Computed values

a-Si₃N₄ [4.3 NH₂ + 4.3 NH per nm²] in comparison with a-SiO₂ [4.1 OH per nm²], initial uptake of tricarbonyl(trimethylenemethane)ruthenium after the inhibitor butanal (100 Pa; a layer with a one-molecule gap in each cell wherever it stays), p_precursor = 10 Pa
functional: transition-state theory on optB88-vdW//r2SCAN+rVV10 (no better than guessing on published processes)
remark: r2SCAN+rVV10 missed its lab check on sticking probabilities; first steps on ideal surfaces, not a film's selectivity; one patch of a glass that a learned potential made; the limits are for a further step that takes 1 s or no time; the reference surface relaxed to a lower form; the slab has a lower form; this approach missed its lab check on selectivity
lower limit of log10 of the uptake rate on Si3N4 over that on SiO2 (150 °C): -7.1
lower limit of log10 of the uptake rate on Si3N4 over that on SiO2 (250 °C): -7.1
lower limit of log10 of the uptake rate on Si3N4 over that on SiO2 (350 °C): -5.7
upper limit of log10 of the uptake rate on Si3N4 over that on SiO2 (150 °C): -2.3
upper limit of log10 of the uptake rate on Si3N4 over that on SiO2 (250 °C): 0.5
upper limit of log10 of the uptake rate on Si3N4 over that on SiO2 (350 °C): 2.6